First-principles data

- ZrTe2S6 (C2/m), -2% biaxial strain in the (001) plane: r2SCAN+D3(BJ) maximum distance from Zr to its first-shell neighbors 2.576 angstrom, out-of-plane strain ε<sub>⊥</sub> for the (001) orientation 0.903 %
- HfZrSe2Te2 (Cm), -3% biaxial strain in the (100) plane: r2SCAN+D3(BJ) maximum distance from Zr to its first-shell neighbors 2.885 angstrom, out-of-plane strain ε<sub>⊥</sub> for the (100) orientation 1.475 %
- ZrTi<sub>3</sub>N<sub>2</sub> (Imma), P = 4 GPa: r²SCAN maximum distance from Zr to its first-shell neighbors 2.222 angstrom, dilatation ΔV/V -1.882 %
- Cu<sub>2</sub>ZrTe<sub>3</sub> (C2/m), P = 4 GPa: r²SCAN maximum distance from Zr to its first-shell neighbors 3.035 angstrom, dilatation ΔV/V -7.373 %